formula & space group & functional & remark & bulk over shear modulus & longitudinal sound speed [km/s] & transverse sound speed [km/s] & mean sound speed [km/s] & Debye temperature [K] & minimum lattice thermal conductivity [W/(m K)] \\
\hline
Ti-Fe-Ni compound Ti$_5$FeNi$_4$ & P4/mmm, no. 123 & r2SCAN & metallic, and in good metals electrons carry most of the heat & 2.92 & 5.76 & 2.79 & 3.14 & 394 & 1.1 \\
Mg2Pd4InSb & R-3m & r2SCAN & metallic, and in good metals electrons carry most of the heat & 3.57 & 4.34 & 1.96 & 2.21 & 257 & 0.70 \\
Ti2FeNiPt2Al2 & P-4m2 & r2SCAN & metallic, and in good metals electrons carry most of the heat & 2.97 & 5.27 & 2.54 & 2.86 & 353 & 0.99 \\
gallium chromium sulfide (GaCr$_3$S$_5$) & P1, no. 1 & r2SCAN & - & 1.55 & 4.97 & 2.93 & 3.24 & 361 & 0.84 \\